orthorhombic Cs2Br3Cl3 (Pmc2_1, No. 26) by r2SCAN+rVV10 -> volume 35.2 Å³/atom
monoclinic Rb2NbO3F (Cm, No. 8) by GGA-PBEsol -> volume 16.4 Å³/atom
tetragonal BaHgTe2 (I4_1/amd, No. 141) by r2SCAN+rVV10 -> volume 37.2 Å³/atom
half-Heusler HfPtGe (F-43m, No. 216) by r2SCAN meta-GGA -> volume 19.3 Å³/atom